| Crystal | Space group | Case | Method | Remark | Result |
|---|---|---|---|---|---|
| Ta3Hf2C5 | R-3m, No. 166 | biaxially strained by -2% in the (0001) plane | DFT-LDA | - | density of states within about 0.2 eV of the Fermi level 0.256 states/eV per atom |
| LaSiGeTaO8 | I-4m2 | +1.5% biaxial strain in the (100) plane, other dimensions held | GGA-PBEsol | doubtful | hole mass (harmonic mean over directions) 0.946 m_e; energy relative to the unstrained cell 7.976 meV/atom |
| NbTaN2 | P-6m2, No. 187 | -2% uniaxial strain parallel to [0001] | optB88-vdW | - | computed band gap 0.00 eV |
| Ru2Co2Cu3Al7 | P4mm | +2.4% biaxial strain in the (001) plane | PET-OMat-S (machine-learned potential) | - | energy relative to the unstrained cell 9.048 meV/atom; mean in-plane stress, positive in tension 4.884 GPa |
| InAgS2 | Aem2, No. 39 | - | GGA-PBE | doubtful: it relaxed to a cell whose proportions differ from the given one's by over 8% | energy relative to the I-42d order 37.03 meV/atom |
| Cd3Pb3S2Se4 | P4mm, No. 99 | - | DFT-LDA | - | computed band gap 0.00 eV |
| Ti4Pt3NiSi8 | Pm | - | optB88-vdW | doubtful: it includes the strain energy of another functional's geometry | formation energy -0.43 eV/atom |
| Sn2CoFe | P2/m, No. 10 | - | GGA-PBE | - | density of states within about 0.4 eV of the Fermi level 0.884 states/eV per atom; spin polarisation near the Fermi level -41.45 %; largest spin moment on one atom 1.610 μB |
| CuPt-ordered In2PAs | R3m, No. 160 | - | GGA-PBE | - | volume 28.3 Å³/atom |
| NiFeCr6 | Pm-3, No. 200 | - | SevenNet-l3i5 (machine-learned potential) | - | volume 11.5 Å³/atom |
| Sn3In5Ni3Sb | Amm2, No. 38 | - | PET-OMat-S (machine-learned potential) | without LO-TO splitting | highest zone-center phonon frequency 203 cm-1 |
| NiCoSi4 | R-3m, No. 166 | -2.4% uniaxial strain parallel to [0001] | GGA-PBE | - | mean transverse strain 0.592 % |
| SnO | - | sheet, +2.4% uniaxial strain in its plane, at right angles to a shortest lattice vector, other dimensions held | RPBE | - | electron affinity 2.37 eV |
| Mo2SeTe3 | P-6m2, No. 187 | biaxially strained by -1% in the (0001) plane | rev-vdW-DF2 | - | volume 23.7 Å³/atom |
| Cs2PdF6 | Fm-3m | - | GGA-PBEsol | doubtful | hole mass (harmonic mean over directions) 5.578 m_e |
| SnGe2SeTe2 | P3m1, No. 156 | - | rev-vdW-DF2 | - | computed smallest direct gap 0.488 eV |